Simulation summary

PdSe₂ (palladium diselenide) (space group Pbca, #61), substitutional As impurity at the Se site, 1 of 16 replaced | r2SCAN meta-GGA (remark: doubtful: it includes the strain energy of another functional's geometry) | substitution energy: -0.30 eV